Computed values

We ran HSE12s on Mg2Pd4AuBi (R-3m) and found that its mean density of states in a window of roughly ±0.2 eV centred on E_F is 0.280 states/eV per atom.
When CrRh5 (10-10) (P-62m) (8.0 Å slab) is calculated with optB88-vdW, the mean density of states in a window of roughly ±0.2 eV centred on E_F is 1.612 states/eV per atom.
We ran GGA-PBEsol on a (001) film of Ni4S (about 10 Å thick, with Mn for the outermost Ni) and found that its mean density of states in a window of roughly ±0.2 eV centred on E_F is 0.784 states/eV per atom, its spin polarization near the Fermi level is -8.69 % and its largest single-site spin moment (m_max) is 3.475 μB.
When Sc2IrAl (110) (P4/mmm) (9.3 Å slab) is calculated with r²SCAN+rVV10, the mean density of states in a window of roughly ±0.2 eV centred on E_F is 0.586 states/eV per atom.
We ran GGA-PBEsol on WAlO4 (010) (P21/c) (6.8 Å slab) and found that its mean density of states in a window of roughly ±0.2 eV centred on E_F is 0.408 states/eV per atom.
When MnCo3Ga4 (P4/mmm) is calculated with HSEsol, the mean density of states in a window of roughly ±0.2 eV centred on E_F is 0.276 states/eV per atom, the spin polarization near the Fermi level is -25.66 % and the largest single-site spin moment (m_max) is 3.493 μB.
We ran r²SCAN+SOC on BaMgAgGe2 (I-4m2) and found that its mean density of states in a window of roughly ±0.2 eV centred on E_F is 0.255 states/eV per atom.
When a (100) film of BaRuIrAs2 (about 8 Å thick, with Co for the outermost Ru) is calculated with DFT-LDA, the mean density of states in a window of roughly ±0.2 eV centred on E_F is 0.471 states/eV per atom, the spin polarization near the Fermi level is -31.89 % and the largest single-site spin moment (m_max) is 0.586 μB.
We ran optB86b-vdW on Hf2VPt (110) (P4/mmm) (6.9 Å slab) and found that its mean density of states in a window of roughly ±0.2 eV centred on E_F is 1.180 states/eV per atom, its spin polarization near the Fermi level is -14.21 % and its largest single-site spin moment (m_max) is 1.987 μB.
When a (100) slab of YZnSn2 (around 9 angstroms thick, outermost tin swapped out for silicon) is calculated with SG4, the mean density of states in a window of roughly ±0.2 eV centred on E_F is 0.424 states/eV per atom.
When TaNb2Mo3 (100) (Cmm2) (9.6 Å slab) is calculated with HISS, the mean density of states in a window of roughly ±0.2 eV centred on E_F is 0.781 states/eV per atom.
When the (100) surface of In2Sn5 (Immm) (6.7 Å film) is calculated with HSEsol (remark: doubtful), the mean density of states in a window of roughly ±0.2 eV centred on E_F is 0.376 states/eV per atom.